Calculated properties

crystal & system & theory & remark & ε(0/-1) − E$_{VBM}$, 4H-SiC [eV] & ε(-1/-2) − E$_{VBM}$, 4H-SiC [eV] & ε(-2/-3) − E$_{VBM}$, 4H-SiC [eV] \\
\hline
Si vacancy near the interface of nitrided SiO$_{2}$ on the polar faces of 4H-SiC & 1.3 Å into the 4H-SiC from interface 2, the C face, (000-1), of 4H-SiC against nitrided SiO2, at a site bonded to 2 C + 2 N & HISS & one site in one model; includes a wider rearrangement of the stack; the same calculation in HSE06 missed its lab check & 2.45 & 3.47 & 3.67 \\